Calculated properties

the study of doping limits (r2SCAN, against HSE06's band edges) run on monoclinic AgBa3TeO6Cl (P2_1/m) finished: p-type doping limit above the valence-band top = 0.50 eV
the study of doping limits (r2SCAN+rVV10, against HSE06's band edges) run on rhombohedral Ga10Se13 (R3) finished: p-type doping limit above the valence-band top = 0.71 eV, n-type doping limit below the conduction-band bottom = 1.05 eV, lower doping limit = 0.71 eV
the study of doping limits (r2SCAN+rVV10, against HSE06's band edges) run on tetragonal HoOI (P4/nmm) finished: p-type doping limit above the valence-band top = -0.24 eV, n-type doping limit below the conduction-band bottom = -0.38 eV
the study of doping limits (r2SCAN+rVV10, against HSE06's band edges) run on monoclinic ordered In0.25Ga0.75Te (Pm) finished: p-type doping limit above the valence-band top = -0.46 eV, n-type doping limit below the conduction-band bottom = 0.12 eV
the study of doping limits (r2SCAN+rVV10, against HSE06's band edges) run on monoclinic ordered In0.875Al0.125As (C2) finished: p-type doping limit above the valence-band top = -0.43 eV, n-type doping limit below the conduction-band bottom = -0.99 eV
the study of doping limits (r2SCAN+rVV10, against HSE06's band edges) run on In4GaAs5 (I-4m2) finished: p-type doping limit above the valence-band top = -0.64 eV, n-type doping limit below the conduction-band bottom = -1.01 eV
the study of doping limits (r2SCAN+rVV10, against HSE06's band edges) run on CsYAc2Sb2Te2 (R-3m) finished: p-type doping limit above the valence-band top = 0.08 eV, n-type doping limit below the conduction-band bottom = -0.90 eV
the study of doping limits (r2SCAN+rVV10, against HSE06's band edges) run on Li2Mg3BeIn2Te8 (C2) finished: p-type doping limit above the valence-band top = 1.01 eV, n-type doping limit below the conduction-band bottom = 1.07 eV, lower doping limit = 1.01 eV
the study of doping limits (r2SCAN+rVV10, against HSE06's band edges) run on orthorhombic Ga2Sr2Se5 (Pbca) finished: p-type doping limit above the valence-band top = -0.24 eV, n-type doping limit below the conduction-band bottom = 0.66 eV, higher doping limit = 0.66 eV
the study of doping limits (r2SCAN, against HSE06's band edges) run on BiRuSe (P21/c) finished: p-type doping limit above the valence-band top = -0.16 eV, n-type doping limit below the conduction-band bottom = -0.52 eV
the study of doping limits (r2SCAN+rVV10, against HSE06's band edges) run on orthorhombic GeSi2 (C222_1) finished: p-type doping limit above the valence-band top = -0.31 eV, n-type doping limit below the conduction-band bottom = -0.89 eV, higher doping limit = -0.31 eV
the study of doping limits (r2SCAN+rVV10, against HSE06's band edges) run on trigonal La2KSbTe2 (P-3m1) finished: p-type doping limit above the valence-band top = 0.37 eV, n-type doping limit below the conduction-band bottom = -0.55 eV
the study of doping limits (r2SCAN, against HSE06's band edges) run on monoclinic AgF3 (P2_1/c) finished: p-type doping limit above the valence-band top = -0.05 eV
the study of doping limits (r2SCAN, against HSE06's band edges) run on CaIn3GeN5 (C2221) finished: p-type doping limit above the valence-band top = 2.18 eV, n-type doping limit below the conduction-band bottom = -1.58 eV
the study of doping limits (r2SCAN, against HSE06's band edges) run on tetragonal ordered In0.75Ga0.25N (I-42m) finished: p-type doping limit above the valence-band top = 0.14 eV, n-type doping limit below the conduction-band bottom = -2.63 eV
the study of doping limits (r2SCAN+rVV10, against HSE06's band edges) run on rhombohedral In3AsS3 (R-3m) finished: p-type doping limit above the valence-band top = 1.12 eV, n-type doping limit below the conduction-band bottom = -1.05 eV
the study of doping limits (r2SCAN+rVV10, against HSE06's band edges) run on trigonal GaIn2As3 (P3m1) finished: p-type doping limit above the valence-band top = -0.69 eV, n-type doping limit below the conduction-band bottom = -1.00 eV
the study of doping limits (r2SCAN+rVV10, against HSE06's band edges) run on antiperovskite Sr3GeO (Pnma) finished: p-type doping limit above the valence-band top = -0.67 eV
the study of doping limits (r2SCAN, against HSE06's band edges) run on monoclinic Nb2O5 (C2/c) finished: p-type doping limit above the valence-band top = 1.77 eV
the study of doping limits (r2SCAN+rVV10, against HSE06's band edges) run on tetragonal HgMg31Se31 (P4mm) finished: p-type doping limit above the valence-band top = 0.86 eV, n-type doping limit below the conduction-band bottom = 0.82 eV, lower doping limit = 0.82 eV
the study of doping limits (r2SCAN+rVV10, against HSE06's band edges) run on trigonal HgGeTeO6 (P312) finished: p-type doping limit above the valence-band top = 1.56 eV, n-type doping limit below the conduction-band bottom = -0.82 eV
the study of doping limits (r2SCAN, against HSE06's band edges) run on CdGe3O7 (P-1) finished: p-type doping limit above the valence-band top = 1.58 eV, n-type doping limit below the conduction-band bottom = -0.41 eV
the study of doping limits (r2SCAN, against HSE06's band edges) run on rhombohedral Sr2NF (R-3m) finished: p-type doping limit above the valence-band top = 0.97 eV, n-type doping limit below the conduction-band bottom = 0.52 eV, lower doping limit = 0.52 eV
the study of doping limits (r2SCAN, against HSE06's band edges) run on Si2OSeS2 (P-4n2) finished: p-type doping limit above the valence-band top = -0.54 eV